First-principles data

With PBEsol, we obtain for a (0001)-oriented β-Si3N4 surface [P63/m] (7.3 Å film) a specific surface energy of 2.91 J/m². In experiments on Si3N4 (phase not stated), the mean surface energy is 1.8 J/m² (powder, clean, not oxidised).